Computed values

Crystal & Symmetry & System & Theory & Remark & Result & experiment \\
\hline
PtSi & Pnma & (102) surface, outer planes as cut: Si/Si/Pt/Si at depths of 0.0/0.1/0.3/0.4 Å, axes: 5.7 × 3.6 × 6.0 Å & optB88-vdW//rev-vdW-DF2 & not checked against measurements & workfunction 5.19 eV & PtSi (Pnma): work function = 5.4 eV (approximate mid-value of reported values) \\
aluminum at the coincidence-lattice interface between the (111) face of Cu and the (110) face of Mo & - & 1 solute per 1.11 nm², 10:8 surface unit cell match, twist angle 5.3°, Mo strain 0.3% and -1.7% & RPBE & not checked against measurements; an idealized interface, with no sites tried inside the Mo & energy change on moving the solute from a substitutional site in bulk Cu to the most stable segregation site -0.23 eV & - \\
Au & No. 225 & isolated [100] wire in vacuum, 1.07 nm in diameter,, 21 atoms/cell & DFT-r2SCAN & - & density of states at the Fermi level 0.376 states/(eV atom) & - \\
Si-transfer step from adsorbed SiOH to the Mo(321) surface, SiOH* → OH* + Si* & - & - & rev-vdW-DF2 & - & stretched O-Si bond length in the TS geometry (bond breaking) 2.09 Å; abs(ν$_{imag}$) at the TS, rigid slab 153 cm^-1; total net Bader charge of the adsorbed species in the TS geometry -0.69 e; E$_{ZPE}$(TS) − E$_{ZPE}$(IS) -0.03 eV & - \\
dissociative attachment process e + MoClBr$_{3}$ → Br⁻ + MoClBr$_{2}$ in the gas phase & - & - & B2GP-PLYP-D3(BJ)//ωB97X-D3(BJ) & not checked against measurements & thermochemical threshold at 0 K -0.20 eV & - \\
[Ta(OH)$_{4}$(H$_{2}$O)$_{2}$]⁺ dissolved in water & - & singlet with an octahedral ligand arrangement & ωB97M-V/SMD//B3LYP-D4 with 12 explicit outer waters & - & mean net charge of the outer water shell from IAO population analysis 0.45 e & - \\
w-GaN:Yb with Yb at 16.7% of cation sites & - & fully relaxed Ga$_{40}$Yb$_{8}$N$_{48}$ supercell, one special quasi-random structure & DFT-PBEsol & the same calculation in r2SCAN+rVV10 missed its lab check & high-frequency relative permittivity ε$_{∞}$ perpendicular to c 6.15; high-frequency dielectric constant parallel to the c axis 6.31 & - \\
the reaction Me-amd* + CH3CH2OH* → HMe-amd* + CH3CH2O* on Ru(0001) & - & HMe-amd: N,N'-dimethylacetamidine, Me-amd: N,N'-dimethylacetamidinate & rev-vdW-DF2 & this method missed its lab check & E$_{act}$ vs. separately adsorbed reactants 0.22 eV & - \\
W (110), bare & - & reaction Hf(MeCp)2Me2 → HfC13H15* + H* + H* + CH3* (in which further bonds part too; Hf(MeCp)2Me2 = dimethylbis(methylcyclopentadienyl)hafnium), 1.13 nm² periodic slab model & r²SCAN+rVV10 & not checked against measurements; other bonds change too & reaction energy from the separated reactants to the adsorbed products, with the surface annealed -5.38 eV & - \\
hydroxylated α-cristobalite SiO$_{2}$(101) (single silanols, 4.9 OH/nm²) & - & band of the antisymmetric Ru-C stretch of CH bonded to two C and Ru (mixed with the skeletal bend at CH bonded to two C and Ru; one mode per cell) at the reacting site after the step O-H* + Ru(EtCp)(dmpd) → O-Ru(EtCp)* + Hdmpd (dmpd = 2,4-dimethylpentadienyl), slab model with a cell area of 1.6 nm² & r²SCAN+rVV10 & not checked against measurements; the product may have lower forms & infrared band strength per cell for out-of-plane polarisation 2.0 km/mol & - \\
gaseous Mo(NMe2)2⁺ & - & quartet, cation of: bis(dimethylamido)molybdenum & ωB97X-D3(BJ) & - & E$_{ZPE}$ 4.482 eV & - \\
a-InGaZnO$_{4}$ obtained at a quenching rate of 270 K ps⁻¹ & - & Zn atom (bonded to 4 O; 2.36 Å from the defect) at interstitial H (charge +1; as a hydroxyl; nearest metals Zn at 2.4 Å, Zn at 2.5 Å, Zn at 2.6 Å, Ga at 2.6 Å and In at 2.6 Å) & HSE06 on r²SCAN geometries & such values missed their lab check; a learned potential made the glass & ⁶⁷Zn quadrupolar coupling constant C_Q -29.1 MHz & - \\
In-Zn-O in the amorphous phase (In:Zn at. ratio 1:3) & - & Zn atom (neighbours O at 1.97, 2.02 and 2.07 Å; H at 1.66 Å; nearest metal Zn at 2.60 Å; 1.66 Å from the defect) at interstitial H (charge -1; as H on metal; nearest metals Zn at 1.7 Å, Zn at 1.7 Å, Zn at 2.9 Å, In at 2.9 Å and Zn at 3.1 Å) & LAK on r²SCAN geometries & such values missed their lab check; a learned potential made the glass; usually not the lowest form at this charge & ⁶⁷Zn quadrupolar coupling constant C_Q 16.6 MHz; quadrupolar asymmetry 0.50 & - \\
neutral Ar atom interacting with a neutral Zn atom in vacuum & - & lowest state found, V(r)/(Z_1Z_2e²/4πε_0r) & scalar-relativistic r²SCAN & not checked against measurements & screening function at an interatomic distance of 0.2 Å 0.261; screening function at an interatomic distance of 0.25 Å 0.201; screening function at an interatomic distance of 0.3 Å 0.156; screening function at an interatomic distance of 0.35 Å 0.122; screening function at an interatomic distance of 0.4 Å 0.0987; screening function at an interatomic distance of 0.45 Å 0.0813 & - \\
H-terminated Ge(100)-(2×1) (one H per dimer atom) & - & etch step (*Ge)2(*GeH)GeF + HF(g) + HF(g) → (*Ge)2GeF2 + *GeH2 + HF(g) (HF breaking the Ge-Ge dimer bond, with a second HF as the proton's relay), lateral cell size: 1.28 nm² & HSE06-D3(BJ)//r²SCAN+rVV10 & not checked against measurements & co-adsorption energy of the two reactant molecules (negative if bound) -0.86 eV; energy of reaction for infinitely separated reactants and products -0.50 eV; reaction energy from separated reactants to adsorbed products -0.89 eV; desorption energy E$_{des}$ of the volatile product 0.39 eV & - \\
Al_3 cluster on the clean InP(110) surface & - & most stable structure located, not reacted with the substrate & r²SCAN+rVV10 & this method missed its lab check; may include a change of the surface itself; the flat form isn't level & per-atom dissociation energy of the supported cluster into isolated adatoms 0.29 eV; E$_{detach}$ (one atom to an isolated adatom) 0.64 eV; formation energy per atom relative to the bulk metal 0.86 eV; average energy per atom needed to remove all atoms of the cluster from the surface to vacuum as free atoms 2.88 eV & - \\